[DFT (PBE)] LiPSe2 (Cc), on the lattice of LiAsSe2 (remark: doubtful): CBM effective mass = 0.39 m_e